crystal; symmetry; system; method; remark; E_surf [J m⁻²]
V2WCr3; Cmmm; (100) surface, 4.1 Å film; HSEsol; doubtful: it includes the strain energy of another functional's geometry; 3.66
Al2Te3; Cc; (010) surface, 6.3 Å film; HSE; -; 0.29
Ta3Mo2Rh; Cmmm; (010) surface, 13.4 Å film; GGA-PBEsol; -; 3.40
SrTe(10-10) slab; P6₃/mmc; 8.0 Å thick film; r²SCAN; -; 0.48